Calculated properties

An In atom (bonded to 6 O at 2.13 to 2.29 Å) in amorphous In-Zn oxide (In:Zn = 1:5) (defect-free, quenched sample 5) was studied in LAK on r2SCAN geometries (remark: such values missed their lab check, which had only other elements; a learned potential made the glass), where its quadrupole coupling C_Q of ¹¹⁵In equals 163 MHz.
Within r2SCAN-D4/SMD//B3LYP-D4, the aqueous cleavage of the Si-N bond of Si(NH2)(OH)2-NH2 (a cluster model of silicon nitride) by HF2⁻ with NH4⁺ (3 further explicit waters, etchant at 1 mol/L, its parts already together, an alternative to the lowest path found, associative path) (remark: this method missed its lab check; ωB97M-V's Si-N barriers are far below those from measured etch rates) is found to have a Gibbs energy barrier at 25 °C (largest rise from the reactants or any minimum reached first) of 27.1 kJ/mol.
Si on As's site in luzonite Ga3AlAs4 (space group P-43m) (an ordered alloy, with the pure elements as reservoirs) was studied in rev-vdW-DF2 with HSE06 band edges (remark: not checked against measurements), where its formation energy with Fermi level in mid gap equals 1.13 eV and its most stable charge with Fermi level in mid gap equals -1 e.
a gold adatom on copper (110) was studied in transition-state theory on PBEsol with r2SCAN+rVV10's prefactor (remark: the same calculation in r2SCAN+rVV10 missed its lab check on barriers), where its rate per path of hopping in the easiest direction (25 °C) equals 130000 s⁻¹, its rate per path of hopping in the easiest direction (100 °C) equals 3.5e+06 s⁻¹, its rate per path of hopping in the easiest direction (250 °C) equals 1.4e+08 s⁻¹ and its rate per path of hopping in the easiest direction (400 °C) equals 1.1e+09 s⁻¹.
Within LAK on r2SCAN geometries, a Ga atom (bonded to 6 O at 1.97 to 2.08 Å) in In-Ga-O in the amorphous phase (In:Ga at. ratio 3:1) (sample 7, generated by quenching, no defect introduced) (remark: such values missed their lab check; a learned potential made the glass) is found to have a quadrupole coupling C_Q of ⁷¹Ga of -14.5 MHz.
Within r2SCAN ΔSCF on HSE06 geometries, an O atom (bonded to 2 Si at 1.64 to 1.65 Å with an angle of 141°; 2.0 Å from the defect's centre; at the Si/SiO2 interface at the channel's lower face) at a Si dangling bond (backed by two Si and one O) with added F (charge 0; 0.2 Å into the amorphous SiO2 from the Si/SiO2 interface at the channel's lower face) in a stack of HfO2/SiO2 (La-doped) on Si(001) (remark: atoms' shifts narrowly missed their lab check; one small model of the interface) is found to have a core-level O 1s binding-energy shift (relative to the same atom without the defect) of 0.16 eV.
Within HSE06, a vacancy of N next to interstitial H in BN (space group F-43m) (charge +1, spin 1/2, about C3v symmetry, nucleus: B with 4 N at 1.56 Å, 3.12 Å from the atom with the most spin, mean of 3 alike) is found to have a quadrupole coupling eQVzz/h of ¹¹B of 0.20 MHz, a field-gradient asymmetry η of 0.62, a net spin on the atom (in its Voronoi cell) of 0.005 electrons, a net s spin on the atom (in its PAW sphere) of 0.001 electrons and a net p spin on the atom (in its PAW sphere) of 0.002 electrons.
A primary knock-on oxygen atom in indium gallium zinc oxide (layered Ga/Zn-ordered phase, axes b < a < c, first shell 2 Ga and 2 Zn, N = 182, 0 K, initial velocity along [0.39 -1 -0.17], 62° from the nearest neighbour bond, O atom 4.2 Å along the track at 0.5 Å impact parameter, one trajectory, recoil energy 14.3 eV) was studied in r2SCAN molecular dynamics (remark: may be off, as a trajectory didn't conserve energy well), where its kinetic energy of the struck atom (at 2.57 fs) equals 13.67 eV, its kinetic energy of the struck atom (at 4.29 fs) equals 12.87 eV, its kinetic energy of the struck atom (at 6.03 fs) equals 12.01 eV, its kinetic energy of the struck atom (at 8.74 fs) equals 10.76 eV, its kinetic energy of the struck atom (at 12.58 fs) equals 8.74 eV and its kinetic energy of the struck atom (at 19.1 fs) equals 4.95 eV.
Within r2SCAN with semicore states, a Zn atom (bonded to 4 O at 1.92 to 2.07 Å) in amorphous 2:1:2 indium-gallium-zinc oxide (sample 6, generated by quenching, no defect introduced) (remark: such values missed their lab check; a learned potential made the glass) is found to have a quadrupole coupling C_Q of ⁶⁷Zn of -16.9 MHz.
the reaction CH3OH* → CH3* + OH* on Ir(111) precovered with 1.9 (Cp) per nm² (1.61 nm² cell) was studied in harmonic transition-state theory on RPBE//rev-vdW-DF2 (remark: the layer has a lower arrangement that the search missed), where its log10 of the forward rate constant in s⁻¹ (200 °C) equals -10.7, its log10 of the forward rate constant in s⁻¹ (300 °C) equals -6.7, its log10 of the forward rate constant in s⁻¹ (400 °C) equals -3.9, its log10 of the backward rate constant in s⁻¹ (300 °C, per site at unit coverages) equals -3.7 and its log10 of the reaction probability per collision from the gas (300 °C, if the layer doesn't block it) equals -22.2.
Within ωB97M-V//ωB97X-D3(BJ), gaseous SbH(NEtMe)2 (name: bis(ethylmethylamido)hydridoantimony) is found to have a N 2p share of the orbital emptied by vertical ionization of 78 %, a H 1s share of the orbital emptied by vertical ionization of 14 %, a C 2p share of the orbital emptied by vertical ionization of 6 % and a root-mean-square radius of the orbital emptied by vertical ionization of 2.3 Å.
Within binary-encounter-Bethe (BEB) theory on G0W0 levels//ωB97X-D3(BJ), gaseous AlMe2(NMe3) (name: dimethyl(trimethylamine)aluminium) (remark: not checked against measurements) is found to have a total electron-impact ionization cross section at 50 eV of 21.5 Å², a total electron-impact ionization cross section at 70 eV of 22.2 Å², a total electron-impact ionization cross section at 100 eV of 21.1 Å², a total electron-impact ionization cross section at 200 eV of 16.3 Å², a total electron-impact ionization cross section at 500 eV of 9.32 Å² and a total electron-impact ionization cross section at 1000 eV of 5.60 Å².
Within r2SCAN with semicore states, an O atom (bonded to 4 In at 2.10 to 2.27 Å) in In-Ga-O in the amorphous phase (In:Ga at. ratio 2:1) (sample 7, generated by quenching, no defect introduced) (remark: such values missed their lab check; a learned potential made the glass) is found to have a quadrupole coupling C_Q of ¹⁷O of 1.85 MHz.
A gain peak (mostly the O-H stretch of hydrogen-bonded OH bonded to Si) in the infrared difference spectrum (after less before, reacting groups only, field normal to the surface, 20 cm-1 line width) of the step Mg-O-H* + Hf(NMe2)4 → Mg-O-Hf(NMe2)3* + HNMe2 (earlier: MgCp2 binds at O-H and loses Cp as CpH, then H2O replaces the grafted group's Cp with OH, releasing CpH) on α-cristobalite SiO2(101) with 4.9 single silanols per nm² (1.6 nm² cell) was studied in r2SCAN+rVV10 (remark: not checked against measurements; other bonds also changed, which the equation doesn't show; the product may have lower forms), where its infrared intensity gained (per cell, as that of one line of the same height) equals 990 km/mol.
RuCl(CO)2(a) → Ru(CO)2(a) + Cl(a) on RuAl(110)-Al/Ru was studied in RPBE//rev-vdW-DF2 (remark: this method puts whole depositions too far uphill), where its reaction energy (each species adsorbed separately) equals 0.08 eV.
Ta diffusion along the coincidence interface of Rh(111) with Ti-terminated TiN(111) (matched at 16:13 surface cells, rotated by 13.9°, TiN strained by -0.4% and -0.4%) was studied in RPBE (remark: the same calculation in r2SCAN missed its lab check; an idealized interface; metastable, as the host can rebuild around the defect), where its migration barrier of the pair of substitutional Ta and a vacancy on Rh sites (along [-101]) equals 1.83 eV and its migration barrier of the pair of substitutional Ta and a vacancy on Rh sites (along [1-21]) equals 1.83 eV.
gaseous GaMeEt (name: ethyl(methyl)gallium) was studied in binary-encounter-Bethe (BEB) theory on G0W0 levels//ωB97X-D3(BJ) (remark: not checked against measurements), where its electron-impact ionization rate coefficient (Maxwellian electrons, kT = 2 eV) equals 7.5e-16 m³/s, its electron-impact ionization rate coefficient (Maxwellian electrons, kT = 3 eV) equals 4.2e-15 m³/s, its electron-impact ionization rate coefficient (Maxwellian electrons, kT = 5 eV) equals 2.2e-14 m³/s and its electron-impact ionization rate coefficient (Maxwellian electrons, kT = 10 eV) equals 1e-13 m³/s.
Within PBEsol on HSE06 geometries, N on O's site next to Si on Al's site in θ-Al2O3 (space group C2/m) (charge +1, spin 1/2, on the Al site with 4 O at a mean 1.77 Å and the O site with 3 Al at a mean 1.79 Å, about C1 symmetry, nucleus: Al with 5 O at 1.87 to 2.00 Å and 1 N at 1.97 Å, 1.97 Å from the atom with the most spin) is found to have a quadrupole coupling eQVzz/h of ²⁷Al of 3.86 MHz and a net spin on the atom (in its Voronoi cell) of -0.003 electrons.
Within PBEsol on r2SCAN geometries, one impact of a neutral 50 eV Ar atom on Mo(110)-(2×1)-O, 0.5 ML O in threefold hollow sites (impact along the surface normal, aimed at 0.1 Å from the centre of the broadest gap between the top-lying atoms, b = 1.57 Å relative to Mo 0.1 Å below the top and b = 1.60 Å relative to Mo 0.1 Å below the top, slab at 0 K, at the peak of the force on the projectile) (remark: not checked against measurements; one trajectory, not a mean) is found to have a potential energy (relative to the slab at rest and the projectile far away) of 27.93 eV.
Within RPBE//r2SCAN+rVV10, the etch step (*N)SiF3 + CF4(g) → *N(CF3) + SiF4(g) (CF4 breaking the last Si-N back bond; once the site has reacted with 2 HF) on amorphous Si3N4 with F and NH surface densities of 4.3 and 4.3 nm⁻², respectively (four-coordinate Si site, Si-F = 1.57/1.58/1.58 Å and Si-N = 1.67 Å in the initial state, 1.67 Å bond dissociates, 1.16 nm² periodic cell) (remark: not checked against measurements; one patch of a glass that a learned potential made; one site of one small amorphous model; the surface is metastable, as it has a lower form) is found to have an adsorption energy before reaction (negative if bound) of 0.11 eV.
Within PBEsol (partly with r2SCAN force constants) + T-matrix and Boltzmann transport, Ta in an interstitial position (Ta_i) in zinc-blende gallium monoarsenide (space group F-43m) (defect conc. 1E20/cm3, q = +2, 3 unpaired e⁻, excl. free-carrier scattering) (remark: the same calculation in r2SCAN missed its lab check on dopants that give free carriers; the defect's scattering is probably a little low; leaves out scattering by the defect's spin or reorientation) is found to have a lattice thermal conductivity at 300 K (free paths limited by boundaries to 20 nm) of 4.33 W/(m K), a lattice thermal conductivity at 300 K (free paths limited by boundaries to 100 nm) of 7.76 W/(m K) and a lattice thermal conductivity at 300 K (free paths limited by boundaries to 1000 nm) of 12.6 W/(m K).
An ordered monolayer of the alkyne C10H18 (R-C≡CH → RCC* + ½ H2, R = octyl) on clean NiAl(110) (areal density 3.46 nm⁻², 2-molecule supercell) was studied in rev-vdW-DF2 (remark: this kind of calculation missed its lab check), where its monolayer thickness (from the uncoated surface's top atom to the molecules', not counting H) equals 8.0 Å.
Within r2SCAN, a Ga atom (bonded to 4 O; 3.42 Å from the defect) at an O vacancy holding two H (charge 0; as two H on metals; the missing O was bonded to 2 Ga and 1 Zn; nearest metals Ga at 1.8 Å, Ga at 2.1 Å, Zn at 2.1 Å, Ga at 3.5 Å and Zn at 3.7 Å) in amorphous Ga-Zn oxide (Ga:Zn = 1:1) (remark: not checked against measurements; a learned potential made the glass; with the core hole its sign may differ) is found to have an initial-state Ga 1s binding-energy shift (relative to its element's mean in the defect-free film) of 0.18 eV and an initial-state Ga 1s binding-energy shift (relative to the same atom without the defect) of 0.09 eV.
Within TASK, a Si dangling bond (backed by three Si) with added S near the interface of SiO2 on Si0.75Ge0.25(001) strained to Si (z = 0.8 Å into Si0.75Ge0.25, with z = 0 at interface 2) (remark: one site in one model; one charge is only metastable; a lower structure may be missing; the passivant also bonds to other atoms; the defect moves or rebonds away from this site; a nearby site is lower; its depth differs with its charge; the same calculation in HSE06 missed its lab check) is found to have a transition level above valence band of Si0.75Ge0.25 (0/-1) of 1.10 eV.
Within harmonic transition-state theory on rev-vdW-DF2, the reaction H2* → 2 H* on Ru/Si-terminated CsCl-type RuSi(110) precovered with 8.2 Cl per nm² (0.97 nm² cell) (remark: this method missed its lab check on clean surfaces' barriers; the layer rearranges into a higher form than its reference, and a lower one may exist; the layer has a lower arrangement that the search missed; the surface itself rearranges; the search may have missed a lower arrangement of the layer) is found to have a log10 of the forward rate constant in s⁻¹ (200 °C) of 5.0, a log10 of the forward rate constant in s⁻¹ (300 °C) of 6.3 and a log10 of the forward rate constant in s⁻¹ (400 °C) of 7.3.
An ordered monolayer of the amine C18H39N (R-NH2 → RNH2*, R = octadecyl) on bare Re(0001) (4.36 molecules per nm², 2 per cell) was studied in r2SCAN+rVV10 on rev-vdW-DF2 geometries (remark: not checked against measurements), where its reaction energy per molecule (from the uncoated surface and the gas, negative if favourable) equals -2.50 eV and its work function of the uncoated surface equals 5.17 eV.
The band of the Si-Cl stretch of Cl bonded to Si (one mode per cell) at the reacting site before the step Cl* + H* → HCl(g) (at two bonded surface atoms (Si-Cl and Ge-H)) on otherwise H-terminated Si(110) (computational cell 1.3 nm² in area) was studied in r2SCAN+rVV10 (remark: not checked against measurements), where its infrared intensity (per cell, field normal to the surface) equals 15 km/mol.
Within harmonic transition-state theory on optB88-vdW//rev-vdW-DF2, the reaction ScCp2Cl* → Sc(cyclo[CCHCHCHCH])CpCl* + H* on Al/Sc-terminated Al3Sc(111) precovered with 5.4 C2H5 per nm² (slab area 2.03 × 10⁻¹⁴ cm² per cell) (remark: the same calculation in rev-vdW-DF2 missed its lab check on clean surfaces' barriers; the barrier may be too high, as the path starts above the reactants' lowest state; may be too fast, as any rise to the separated fragments isn't counted) is found to have a log10 of the forward rate constant in s⁻¹ (200 °C) of -8.1, a log10 of the forward rate constant in s⁻¹ (300 °C) of -4.5, a log10 of the forward rate constant in s⁻¹ (400 °C) of -1.9 and a log10 of the reaction probability per collision from the gas (300 °C, if the layer doesn't block it) of -14.7.
an excess Al atom in non-crystalline GeSe (charge state q = +2, arithmetic mean over cells) was studied in r2SCAN (remark: a learned potential made the glass; charge or spin leaves the guest in some cells), where its Bader charge of Al (at the start of migration) equals 2.20 e, its net spin moment (at the start of migration) equals 1 μB, its distance from Al to its nearest atom (at the start of migration) equals 2.34 Å and its strain energy of the glass (at the start of migration) equals 2.33 eV.
Within harmonic transition-state theory on optB88-vdW//rev-vdW-DF2, the Si3H8* → SiH3SiHSiH3* + H* elementary reaction on Si-terminated IrSi ((011) facet, axes b < a < c) with an F precoverage of 5.1 per nm² (slab area 1.57 × 10⁻¹⁴ cm² per cell) (remark: the same calculation in rev-vdW-DF2 missed its lab check on clean surfaces' barriers; any barrier to entering the layer is left out; the saddle is mainly another motion than the bond's breaking) is found to have a log10 of the reaction probability per collision from the gas (300 °C, if the layer doesn't block it) of 0.0.
the first intermediate in the aqueous cleavage of the Ge-Ge bond of Ge(OH)2F-GeH3 (a cluster model of germanium) by F⁻ (3 further explicit waters, etchant at 1 mol/L, associative path; at this point: adduct) was studied in ωB97M-V/SMD//B3LYP-D4, where its Ge-Ge Wiberg bond order (bond to the leaving group) equals 0.90, its intrinsic atomic orbital charge on the central Ge equals 1.37 e and its intrinsic atomic orbital charge on the leaving Ge equals 0.27 e.
Within PBEsol, cobalt metal (space group P63/mmc) (pure shear stress on the (10-10) plane in the [0001] direction) is found to have a lowest phonon frequency (over a small supercell's wavevectors without the translations, negative if imaginary, at 8.8% shear strain) of 1.70 THz.